Computed values

Calculations on Be2SeS (P-4m2) with PBEsol yield a formation energy per atom of -0.9 eV per atom.